Calculated properties

## LiAg(NO3)2 (C2/c, no. 15)
r²SCAN results
average Li Bader charge: 0.93 e
average Ag Bader charge: 0.80 e
average N Bader charge: 0.90 e
average O Bader charge: -0.59 e

## BaPtAgSb2 (P4/nmm, no. 129)
r2SCAN+rVV10 results
average Ba Bader charge: 1.31 e
average Pt Bader charge: -1.09 e
average Ag Bader charge: -0.18 e
average Sb Bader charge: -0.02 e

## CaMn2C2 (Fddd, no. 70)
r²SCAN results
average Ca Bader charge: 1.38 e
average Mn Bader charge: 0.87 e
average C Bader charge: -1.56 e

## K2NaYI6 (R3, no. 146)
r2SCAN+rVV10 results
average K Bader charge: 0.85 e
average Na Bader charge: 0.87 e
average Y Bader charge: 1.99 e
average I Bader charge: -0.76 e

## Ba2AuS3 (Immm, no. 71)
r2SCAN+rVV10 results
average Ba Bader charge: 1.48 e
average Au Bader charge: 0.19 e
average S Bader charge: -1.05 e

## Cs3Cu2F7 (I4/mmm, no. 139)
r2SCAN+U results
average Cs Bader charge: 0.91 e
average Cu Bader charge: 1.44 e
average F Bader charge: -0.80 e

## YHfRh (Pnma, no. 62)
r²SCAN results
average Y Bader charge: 1.53 e
average Hf Bader charge: 1.13 e
average Rh Bader charge: -2.66 e

## Ag5In2Sn2 (P-1)
r²SCAN results
average Ag Bader charge: -0.15 e
average In Bader charge: 0.30 e
average Sn Bader charge: 0.08 e

## Cs5Rb2Au5 (C2/m)
r²SCAN results
average Cs Bader charge: 0.70 e
average Rb Bader charge: 0.70 e
average Au Bader charge: -0.98 e

## LaNiRh2B (P4/mmm, no. 123)
r²SCAN results
average La Bader charge: 1.46 e
average Ni Bader charge: -0.12 e
average Rh Bader charge: -0.54 e
average B Bader charge: -0.27 e

## YSc3As4 (Cmmm)
r²SCAN results
average Y Bader charge: 1.79 e
average Sc Bader charge: 1.69 e
average As Bader charge: -1.71 e

## K2MgPd2O6 (C2/m, no. 12)
r²SCAN results
average K Bader charge: 0.85 e
average Mg Bader charge: 1.75 e
average Pd Bader charge: 1.44 e
average O Bader charge: -1.06 e

## MgZr4O9 (C2/m, no. 12)
r²SCAN results
average Mg Bader charge: 1.75 e
average Zr Bader charge: 2.67 e
average O Bader charge: -1.38 e

## MgZr4Pd5 (P4/mmm)
r²SCAN results
average Mg Bader charge: 1.57 e
average Zr Bader charge: 1.54 e
average Pd Bader charge: -1.54 e

## Li2PtP2 (P4/mbm)
r²SCAN results
average Li Bader charge: 0.88 e
average Pt Bader charge: -0.59 e
average P Bader charge: -0.59 e

## Ca6Sn2Ge (P-62m, no. 189)
r²SCAN results
average Ca Bader charge: 1.32 e
average Sn Bader charge: -2.60 e
average Ge Bader charge: -2.69 e

## Ca3La3Au4 (Amm2, no. 38)
r²SCAN results
average Ca Bader charge: 1.12 e
average La Bader charge: 1.32 e
average Au Bader charge: -1.83 e

## KMgP (P4/nmm, no. 129)
r²SCAN results
average K Bader charge: 0.75 e
average Mg Bader charge: 1.60 e
average P Bader charge: -2.35 e

## K3Y(BO3)2 (Pnnm, no. 58)
r²SCAN results
average K Bader charge: 0.84 e
average Y Bader charge: 2.29 e
average B Bader charge: 2.39 e
average O Bader charge: -1.60 e

## AgPH2Se2 (C2/m)
r2SCAN+rVV10 results
average Ag Bader charge: 0.33 e
average P Bader charge: 1.46 e
average H Bader charge: -0.49 e
average Se Bader charge: -0.40 e

## Nb5V2Mo4 (C2/m)
r²SCAN results
average Nb Bader charge: 0.20 e
average V Bader charge: 0.46 e
average Mo Bader charge: -0.48 e

## Ti2Mn (I4/mmm)
r²SCAN results
average Ti Bader charge: 0.83 e
average Mn Bader charge: -1.65 e

## La4IrCu3 (Pmm2, no. 25)
r²SCAN results
average La Bader charge: 1.22 e
average Ir Bader charge: -1.76 e
average Cu Bader charge: -1.04 e

## MgCo6As3P (P-6m2, no. 187)
r²SCAN results
average Mg Bader charge: 1.67 e
average Co Bader charge: 0.13 e
average As Bader charge: -0.63 e
average P Bader charge: -0.55 e